formula & symmetry & case & method & calculated E_g^dir [eV] \\
\hline
CsRb2AsO4 & I-42m, tetragonal & lattice fixed to that of CsK2AsO4 & r²SCAN & 4.381 \\
MgIn2SiN4 & I-42m, tetragonal & biaxial ε_∥ = +1.6%, (001) plane & r²SCAN & 1.868 \\